With r2SCAN, we obtain for OsPdSb6 (C2/m) a volume of 26 Å³ per atom.

With HSE06, we obtain for CuCd2InS4 (I-42m) a calculated least direct gap of 1.51 eV, a calculated band gap with spin-orbit coupling of 1.50 eV, a density of 4.70 g/cm³ and an energy above competing phases of 10 meV/atom.

With r2SCAN, we obtain for a MoGe2(10-11) slab (P6222) a surface energy of 1.3 J/m².

Calculations on a CrVO4-type VPO4(112) slab with r2SCAN+U yield an ionization energy of 6.4 eV.